Simulation summary

We ran ωB97X-D3(BJ) on the homogeneous gas reaction SiH4 + Br → SiH3 + HBr (abstraction by Br) and found that its Br–H internuclear separation for the new bond in the second-listed product is 1.42 angstrom, its Mayer bond order of the new Br-H bond in the second product is 0.99 and its Hirshfeld charge at the Br center of the second product is -0.10 e.